First-principles data

## beta-USi2 [P6/mmm], +3% biaxial strain in the (10-10) plane, other dimensions held
DFT (PBEsol) results
mean distance to the nearest neighbour: 2.555 Å
shortest distance from U to its first shell of neighbours: 3.004 Å
longest distance from U to its first shell of neighbours: 3.056 Å

## tetragonal MnFe7 [I4/mmm], +1.8% shear, axes [100] and [001]
DFT (PBEsol) results
mean distance to the nearest neighbour: 2.386 Å
shortest distance from Fe to its first shell of neighbours: 2.383 Å
longest distance from Fe to its first shell of neighbours: 2.443 Å

## orthorhombic ordered Hf0.2Ti0.8N [Immm], +1% [010] uniaxial strain, lateral dimensions fixed
r2SCAN meta-GGA results
mean distance to the nearest neighbour: 2.132 Å
shortest distance from Ti to its first shell of neighbours: 2.111 Å
longest distance from Ti to its first shell of neighbours: 2.202 Å

## tetragonal Ti8Fe6IrPt [I4/mmm], (110) in-plane biaxial strain of -3%, no out-of-plane cell relaxation
r2SCAN meta-GGA results
mean distance to the nearest neighbour: 2.506 Å
shortest distance from Fe to its first shell of neighbours: 2.475 Å
longest distance from Fe to its first shell of neighbours: 2.521 Å